Task: estimate the RPBE//rev-vdW-DF2 result for the reaction C2* → 2 C* on Ni-terminated δ-Ni2Si(100) (axes b < a < c) (remark: not checked against measurements).
Answer: reaction energy (each species adsorbed separately) 1.25 eV

Task: estimate the transition-state theory on rev-vdW-DF2//r2SCAN+rVV10 result for bis(ethylcyclopentadienyl)ruthenium adsorbed on a full inhibitor layer of HCOOH (bound by HCOOH → CHO2* + ½ H2; 7.6 per nm²), less one molecule per cell, on clean Ru(0001) (A = 1.57 nm², P = 10 Pa) (remark: not checked against measurements; with estimated vibrations).
Answer: log10 of the equilibrium fractional coverage by the intact molecule, ignoring reactions (250 °C) -8.1

Task: estimate the rev-vdW-DF2 result for substitutional W at the Mo site 2.4 Å below the Si-terminated (10-11) surface of hexagonal MoSi2 (remark: this method missed its lab check on pure metals).
Answer: substitution energy (W taken from solid W, Mo returned to solid Mo) 0.52 eV and segregation energy (from the like site 4.6 Å deep, negative if this site is favored) 0.03 eV

Q: What does hybrid DFT (HSE06) give for the (C(Si) + Cr(i)) complex in c-Si (lowest formation energy configuration for each q) (remark: the pair may not be bound)?
A: The relaxation volume (charge +1, Fermi level at the valence band top) is -14.6 Å³, the relaxation volume (charge +1, Fermi level at the conduction band bottom) is -17.4 Å³, the slope of the formation energy with tensile biaxial strain in the (001) plane (charge +1, Fermi level at the valence band top, minimum over orientations) is 96 meV/%, the slope of the formation energy with tensile biaxial strain in the (001) plane (charge +1, Fermi level at the valence band top, maximum over orientations) is 144 meV/%, the slope of the formation energy with tensile strain under uniaxial stress along [110] (charge +1, Fermi level at the valence band top, minimum over orientations) is 45 meV/% and the slope of the formation energy with tensile strain under uniaxial stress along [110] (charge +1, Fermi level at the valence band top, maximum over orientations) is 82 meV/%.

Task: estimate the r2SCAN+rVV10 result for SiH3(NMe2) adsorbed on diamond(100)-(2×1), with one H on each dimer atom (molecular adsorption, coverage 0.99 nm⁻²).
Answer: net Bader charge on the adsorbate -0.01 e and vacuum level shift on adsorption -0.07 eV

Q: What does HSE06 ΔSCF on r2SCAN geometries give for the nearest metal to an H on metal at interstitial H (charge -1) in low-density amorphous InGaZnO4 (5.53 g/cm³) (remark: not checked against measurements; a learned potential made the glass; some sites include a lasting rearrangement of the glass; most sites probably have a lower form)?
A: The scatter (1σ) of the core-level In 3d binding-energy shift (over 9 sites where that is In) is 0.23 eV and the scatter (1σ) of the core-level Zn 2p binding-energy shift (over 15 sites where that is Zn) is 0.28 eV.

Task: estimate the r2SCAN with HSE06 band edges result for the point defect Cd(Hf) in ferroelectric orthorhombic HfO2 (dopant-favourable growth limit, (Δμ_Cd, Δμ_Hf) = (-1.42, -9.15) eV with respect to the elements) (remark: not checked against measurements).
Answer: formation energy with Fermi level at valence band top (charge 0) 3.69 eV, formation energy with Fermi level at valence band top (charge -2) 5.73 eV and formation energy with Fermi level in mid gap -0.35 eV

Task: estimate the rev-vdW-DF2 result for the band of the antisymmetric C-H stretch of CH3 bonded to C (the higher in wavenumber of 2 such; 2 modes per cell) at the reacting site after the step O-H* + Hf(MeCp)2Me(OMe) → O-Hf(MeCp)2(OMe)* + CH4 on α-cristobalite SiO2(101) with 4.9 single silanols per nm² (1.6 nm² cell) (remark: not checked against measurements; the product may have lower forms).
Answer: infrared intensity (per cell, field normal to the surface) 1.1 km/mol

Task: estimate the LAK on r2SCAN geometries result for heavily chlorine-doped In2O3 (Ia-3) with 4.17% oxygen-site substitution (1.9×10²¹ cm⁻³) (periodically doped with neutral impurities, r2SCAN cell parameters from before doping, excluding SOC) (remark: not checked against measurements).
Answer: band velocity relative to the undoped band's (corrected for the array's band folding, at the Fermi surface) 0.99, spectral weight kept by the unfolded band (at the Fermi surface) 96 %, share of the band on Cl (at the Fermi surface) 1.8 % and share of the band on the replaced atom before doping (at the Fermi surface) 1.9 %

Task: estimate the RPBE result for Mo at the Σ5 (310)[001] symmetric tilt grain boundary in fcc Ir (one solute atom per 0.94 nm²) (remark: only its sign in r2SCAN was checked against measurements).
Answer: Rice-Wang change in the work of separation per solute atom (negative if embrittling) (solute at its most stable site on either fracture surface) 0.01 eV

Task: estimate the DFT-PBEsol result for the Ni vacancy at the Al-terminated NiAl(111) surface (CsCl structure) (ideal bulk truncation, energetically most favorable termination) (remark: the same calculation in r2SCAN missed its lab check on pure metals' adatoms; this ideal face wouldn't be stable in equilibrium).
Answer: migration barrier 1.91 eV and activation energy of diffusion, formation plus migration (stoichiometric crystal at 300 °C) 2.95 eV

Task: estimate the PBE0-D3(BJ) result for gaseous ReF3.
Answer: dipole moment 0.00 D, HOMO energy -6.45 eV, calculated HOMO-LUMO gap 3.82 eV, zero-point energy 16.5 kJ/mol, standard entropy at 298 K 312 J/(mol K) and harmonic wavenumber of the strongest infrared band 742 cm-1